ωB97M(2) with measured sublimation enthalpies and rev-vdW-DF2's formation energy of the solid gives the reaction Ni(iPr-dad)2(g) + 2 H2(g) + 2 SiH4(g) → NiSi2(s) + 8 C2H4(g) + 4 NH3(g) (iPr-dad: 1,4-diisopropyl-1,4-diazabutadiene) (remark: the same calculation in ωB97M-V missed its lab check) a ΔH<sub>r</sub> at 298 K of 1.24 eV.

CCSD(T) with measured sublimation enthalpies gives the reaction Ni(Me-amd)2(g) + 2 Al(CH3)3(g) → Ni(s) + 2 Al(Me-amd)(CH3)2(g) + C2H6(g) (Me-amd: N,N'-dimethylacetamidinate) a ΔH<sub>r</sub> at 298 K of -4.22 eV.

ωB97M-V with measured sublimation enthalpies and rev-vdW-DF2's formation energy of the solid gives the reaction Sc(acac)3(g) + SiCl4(g) → ScSi(s) + 9/2 C2H2(g) + 6 CO(g) + 4 H2(g) + 4 HCl(g) (acac: acetylacetonate) (remark: this method missed its lab check) a ΔH<sub>r</sub> at 298 K of 24.17 eV.

ωB97M-V with measured sublimation enthalpies and rev-vdW-DF2's formation energy of the solid predicts that the reaction Ru(tmm)(CO)3(g) + AlH(CH3)2(g) → RuAl(s) + 2 CH3CCH(g) + 3 CO(g) + 5/2 H2(g) (tmm: trimethylenemethane) (remark: this method missed its lab check) has a ΔH<sub>r</sub> at 298 K of 2.89 eV.

CCSD(T) with measured sublimation enthalpies gives the reaction RhCp(CO)2(g) + 11/8 O2(g) → Rh(s) + 3/4 CpH(g) + 5/4 CO2(g) + 2 CO(g) + 1/4 H2O(g) a ΔH<sub>r</sub> at 298 K of -5.30 eV.

CCSD(T) with measured sublimation enthalpies and rev-vdW-DF2's formation energy of the solid gives 5 Ti(C<sub>6</sub>H<sub>6</sub>)<sub>2</sub> (g) + 9 SiH<sub>2</sub>Cl<sub>2</sub> (g) → Ti<sub>5</sub>Si<sub>3</sub> (s) + 10 C<sub>6</sub>H<sub>6</sub> (g) + 6 SiHCl<sub>3</sub> (g) + 6 H<sub>2</sub> (g) a ΔH<sub>r</sub> at 298 K of -6.25 eV.

ωB97M(2) with measured sublimation enthalpies and rev-vdW-DF2's formation energy of the solid predicts that the reaction 3 Cu(P(CH3)3)Cp(g) + 3/2 [Al(CH3)2Cl]2(g) → Cu3Al(s) + Al(CH3)2Cp(g) + AlCl3(g) + 2 CpH(g) + 3 P(CH3)3(g) + 2 C2H4(g) + H2(g) (remark: the same calculation in ωB97M-V missed its lab check) has a ΔH<sub>r</sub> at 298 K of 4.38 eV.

ωB97M(2) with measured sublimation enthalpies gives the reaction MoCp2Cl2(g) + 2 chd(g) → Mo(s) + 2 C6H6(g) + 2 CpH(g) + 2 HCl(g) (chd: 1,3-cyclohexadiene) (remark: the same calculation in ωB97M-V missed its lab check) a ΔH<sub>r</sub> at 298 K of 0.70 eV.

ωB97M-V with measured sublimation enthalpies and rev-vdW-DF2's formation energy of the solid gives the reaction Ni(iPr-amd)2(g) + Al(CH3CH(CH2)CH3)3(g) → NiAl(s) + HiPr-amd(g) + 2 CH3C(CH2)CH3(g) + CH3CHCH2(g) + 2 CH3CCH(g) + CH3CN(g) + HCN(g) + 9/2 H2(g) (HiPr-amd: N,N'-diisopropylacetamidine, iPr-amd: N,N'-diisopropylacetamidinate) (remark: this method missed its lab check) a ΔH<sub>r</sub> at 298 K of 7.13 eV.

ωB97M(2) with measured sublimation enthalpies gives the reaction Ir(hfac)(CO)2(g) + 5/3 O3(g) → Ir(s) + 5/2 CF2O(g) + 2 CO2(g) + 5/2 CO(g) + HF(g) (hfac: hexafluoroacetylacetonate) (remark: the same calculation in ωB97M-V missed its lab check) a ΔH<sub>r</sub> at 298 K of -12.35 eV.

ωB97M(2) with measured sublimation enthalpies and rev-vdW-DF2's formation energy of the solid gives the reaction MoH2Cp2(g) + 4 Si2Cl6(g) → MoSi2(s) + 6 SiCl4(g) + 14/3 C2H2(g) + 2/3 CH4(g) (remark: the same calculation in ωB97M-V missed its lab check) a ΔH<sub>r</sub> at 298 K of 5.93 eV.

ωB97M(2) with measured sublimation enthalpies and rev-vdW-DF2's formation energy of the solid gives the reaction Co(iPr-amd)2(g) + 2 SiH4(g) → CoSi2(s) + 2 CH3CH(CH3)NCCH2(g) + 2 CH3CN(g) + C2H4(g) + 7 H2(g) (iPr-amd: N,N'-diisopropylacetamidinate) (remark: the same calculation in ωB97M-V missed its lab check) a ΔH<sub>r</sub> at 298 K of 4.40 eV.

CCSD(T) with measured sublimation enthalpies gives the reaction Cu(P(CH3)3)Cp(g) + 1/2 H2(g) → Cu(s) + CpH(g) + P(CH3)3(g) a ΔH<sub>r</sub> at 298 K of 0.26 eV.

ωB97M(2) with measured sublimation enthalpies predicts that the reaction CoCp2(g) + CH3CH(CH3)OH(g) → Co(s) + 2 CpH(g) + CH3C(CH3)O(g) (remark: the same calculation in ωB97M-V missed its lab check) has a ΔH<sub>r</sub> at 298 K of 1.56 eV.

CCSD(T) with measured sublimation enthalpies and rev-vdW-DF2's formation energy of the solid predicts that the overall reaction W(CO)<sub>6</sub>(g) + 2 SiH<sub>4</sub>(g) = WSi<sub>2</sub>(s) + 6 CO(g) + 4 H<sub>2</sub>(g) has a ΔH<sub>r</sub> at 298 K of 1.19 eV.

ωB97M-V with measured sublimation enthalpies and rev-vdW-DF2's formation energy of the solid gives the reaction Cu(hfac)2(g) + 5/2 [AlH(CH3)2]3(g) → CuAl(s) + Al(hfac)(CH3)2(g) + 11/2 AlH2(CH3)(g) + 7/2 CH3CCH(g) + 2 CO(g) + 6 HF(g) (hfac: hexafluoroacetylacetonate) (remark: this method missed its lab check) a ΔH<sub>r</sub> at 298 K of 11.01 eV.

ωB97M(2) with measured sublimation enthalpies and rev-vdW-DF2's formation energy of the solid predicts that the reaction Ru(acac)2(CO)2(g) + 4 Al(CH3)2Cl(g) + 2 H2(g) → RuAl2(s) + 2 Al(CH3)Cl2(g) + CH3CCC(CH3)O(g) + CH3CHO(g) + CH3CCH(g) + 2 CO(g) + 6 CH3(g) + 2 H2O(g) (acac: acetylacetonate) (remark: the same calculation in ωB97M-V missed its lab check) has a ΔH<sub>r</sub> at 298 K of 13.87 eV.

ωB97M(2) with measured sublimation enthalpies and rev-vdW-DF2's formation energy of the solid gives the reaction 3 Mo(N(CH3)2)4(g) + SiH3N(CH3)2(g) → Mo3Si(s) + 8 HN(CH3)2(g) + 5 CH3NCH2(g) (remark: the same calculation in ωB97M-V missed its lab check) a ΔH<sub>r</sub> at 298 K of -1.64 eV.

ωB97M(2) with measured sublimation enthalpies gives the reaction WBr5(g) + 5/2 HCHO(g) → W(s) + 5/2 CO(g) + 5 HBr(g) (remark: the same calculation in ωB97M-V missed its lab check) a ΔH<sub>r</sub> at 298 K of 0.66 eV.

ωB97M-V with measured sublimation enthalpies and rev-vdW-DF2's formation energy of the solid gives the reaction Co(EtCp)2(g) + AlCl3(g) + 13/2 H2(g) → CoAl(s) + 7 C2H4(g) + 3 HCl(g) (remark: this method missed its lab check) a ΔH<sub>r</sub> at 298 K of 3.41 eV.

CCSD(T) with measured sublimation enthalpies and rev-vdW-DF2's formation energy of the solid gives the reaction NiCp(NO)(g) + 1/2 Si2H6(g) → NiSi(s) + 4/5 CpH(g) + CO(g) + 1/10 H2(g) + NH3(g) a ΔH<sub>r</sub> at 298 K of -3.43 eV.

ωB97M(2) with measured sublimation enthalpies and rev-vdW-DF2's formation energy of the solid predicts that the reaction Ti(C6H6)2(g) + 2 SiHCl3(g) + 4 H2(g) → TiSi2(s) + 4/3 C6H6(g) + 2 C2H4(g) + 6 HCl(g) (remark: the same calculation in ωB97M-V missed its lab check) has a ΔH<sub>r</sub> at 298 K of 3.21 eV.

ωB97M-V with measured sublimation enthalpies and rev-vdW-DF2's formation energy of the solid predicts that the reaction ScCp3(g) + 3/2 [AlI3]2(g) + 6 H2(g) → Al3Sc(s) + 3 CpH(g) + 9 HI(g) (remark: this method missed its lab check) has a ΔH<sub>r</sub> at 298 K of 11.45 eV.

ωB97M-V with measured sublimation enthalpies and rev-vdW-DF2's formation energy of the solid gives the reaction 5 MoCl4(g) + 29/3 SiH3CH3(g) → Mo5Si3(s) + 20/3 SiCl3CH3(g) + 13 H2(g) + 3 CH4(g) (remark: this method missed its lab check) a ΔH<sub>r</sub> at 298 K of -24.81 eV.

ωB97M-V with measured sublimation enthalpies and rev-vdW-DF2's formation energy of the solid gives the reaction NbH3Cp2(g) + 2 SiHCl3(g) + 3/2 H2(g) → NbSi2(s) + 2 CpH(g) + 6 HCl(g) (remark: this method missed its lab check) a ΔH<sub>r</sub> at 298 K of 3.71 eV.

CCSD(T) with measured sublimation enthalpies and rev-vdW-DF2's formation energy of the solid predicts that the reaction Ru(C6H6)(chd)(g) + 6 Al(C2H5)3(g) → RuAl6(s) + 2 C6H6(g) + 9 C2H4(g) + 9 C2H6(g) + H2(g) (chd: 1,3-cyclohexadiene) has a ΔH<sub>r</sub> at 298 K of -2.26 eV.

CCSD(T) with measured sublimation enthalpies gives the reaction Ru(dmbd)(CO)3(g) + 2 HCHO(g) → Ru(s) + 3 C2H2(g) + 5 CO(g) + 4 H2(g) (dmbd: 2,3-dimethylbutadiene) a ΔH<sub>r</sub> at 298 K of 8.51 eV.

CCSD(T) with measured sublimation enthalpies and rev-vdW-DF2's formation energy of the solid predicts that the reaction 2 Ni(acac)2(g) + 7 Al(CH3)3(g) + 13/2 H2(g) → Ni2Al3(s) + 4 Al(acac)(CH3)2(g) + 13 CH4(g) (acac: acetylacetonate) has a ΔH<sub>r</sub> at 298 K of -19.64 eV.

CCSD(T) with measured sublimation enthalpies and rev-vdW-DF2's formation energy of the solid gives the reaction 7/2 [AlH(CH3)2]2(g) + 1/3 [CuCl]3(g) → CuAl2(s) + 4 Al(CH3)3(g) + Al(CH3)2Cl(g) + 7/2 H2(g) a ΔH<sub>r</sub> at 298 K of 0.58 eV.